First-principles data

Within ωB97M-V//PBE0-D3(BJ), the gas-phase reaction InMe2(StBu) → InMe2(SH) + Me2C=CH2 (remark: not checked against measurements) is found to have a Gibbs energy of reaction at 298 K and 1 bar of 7 kJ/mol. Within ωB97M-V//PBE0-D3(BJ), the gas-phase reaction [Al(SiH3)3]2 → 2 Al(SiH3)3 (remark: not checked against measurements) is found to have a Gibbs energy of reaction at 298 K and 1 bar of 56 kJ/mol, a Gibbs energy of reaction at 500 K and 1 bar of 15 kJ/mol and a Gibbs energy of reaction at 700 K and 1 bar of -24 kJ/mol.